Computed values

r2SCAN+rVV10 run on CaLaRh (P3m1, No. 156) finished: EFG Vzz (Ca) = 0.11 ×10²¹ V/m², Ca quadrupolar asymmetry parameter ηQ = 0.00, Ca quadrupolar coupling constant CQ (absolute value) = 0.112 MHz, highest pure quadrupole resonance frequency of calcium = 0.024 MHz, EFG Vzz (La) = -0.38 ×10²¹ V/m², La quadrupolar asymmetry parameter ηQ = 0.00
DFT (r2SCAN) run on Fe2IrPt8 (C2/m) finished: EFG Vzz (Fe) = 1.29 ×10²¹ V/m², Fe quadrupolar asymmetry parameter ηQ = 0.75
r2SCAN+rVV10 run on Rb2Se2SiTe (C2/m, No. 12) finished: EFG Vzz (Si) = -3.12 ×10²¹ V/m², Si quadrupolar asymmetry parameter ηQ = 0.65, EFG Vzz (Te) = 54.6 ×10²¹ V/m², Te quadrupolar asymmetry parameter ηQ = 0.04
DFT (r2SCAN) run on CuS4TiV (Pmma, No. 51) finished: EFG Vzz (V) = -1.20 ×10²¹ V/m², V quadrupolar asymmetry parameter ηQ = 0.60, V quadrupolar coupling constant CQ (absolute value) = 1.51 MHz, highest pure quadrupole resonance frequency of vanadium = 0.310 MHz
DFT (r2SCAN) run on In5NbSc6 (Cmmm, No. 65) finished: EFG Vzz (Nb) = 3.48 ×10²¹ V/m², Nb quadrupolar asymmetry parameter ηQ = 0.57, Nb quadrupolar coupling constant CQ (absolute value) = 26.9 MHz, highest pure quadrupole resonance frequency of niobium = 4.36 MHz
r2SCAN+rVV10 run on Br4Cl2Ga2Hf (C2/m, No. 12) finished: EFG Vzz (Ga) = -1.80 ×10²¹ V/m², Ga quadrupolar asymmetry parameter ηQ = 1, Ga quadrupolar coupling constant CQ (absolute value) = 7.44 MHz, highest pure quadrupole resonance frequency of gallium = 4.29 MHz, EFG Vzz (Hf) = -13.1 ×10²¹ V/m², Hf quadrupolar asymmetry parameter ηQ = 0.22
DFT (r2SCAN) run on SnP2O7 (P21/c) finished: EFG Vzz (Sn) = -0.57 ×10²¹ V/m², Sn quadrupolar asymmetry parameter ηQ = 0.41
DFT (r2SCAN) run on LiN3·H2O (P6_3/mcm, No. 193) finished: EFG Vzz (O) = -14.2 ×10²¹ V/m², O quadrupolar asymmetry parameter ηQ = 0.79, O quadrupolar coupling constant CQ (absolute value) = 8.77 MHz, highest pure quadrupole resonance frequency of oxygen = 2.40 MHz, EFG Vzz (H) = 3.67 ×10²¹ V/m², H quadrupolar asymmetry parameter ηQ = 0.13
DFT (r2SCAN) run on NiPt4Al (Cmmm) finished: EFG Vzz (Ni) = -3.51 ×10²¹ V/m², Ni quadrupolar asymmetry parameter ηQ = 0.47, Ni quadrupolar coupling constant CQ (absolute value) = 13.7 MHz, highest pure quadrupole resonance frequency of nickel = 7.12 MHz, EFG Vzz (Al) = -0.88 ×10²¹ V/m², Al quadrupolar asymmetry parameter ηQ = 0.26
DFT (r2SCAN) run on As4GeSi2 (I-42m, No. 121) finished: EFG Vzz (As) = -12.8 ×10²¹ V/m², As quadrupolar asymmetry parameter ηQ = 0.28, As quadrupolar coupling constant CQ (absolute value) = 96.0 MHz, highest pure quadrupole resonance frequency of arsenic = 48.7 MHz
DFT (r2SCAN) run on Pd5Se8Te (Cm, No. 8) finished: EFG Vzz (Te) = 27.2 ×10²¹ V/m², Te quadrupolar asymmetry parameter ηQ = 0.09
DFT (r2SCAN) run on ErPd3S4 (Pm-3n, No. 223) finished: EFG Vzz (Er) = 0.00 ×10²¹ V/m², EFG Vzz (S) = -9.83 ×10²¹ V/m², S quadrupolar asymmetry parameter ηQ = 0.00, S quadrupolar coupling constant CQ (absolute value) = 16.5 MHz, highest pure quadrupole resonance frequency of sulfur = 8.25 MHz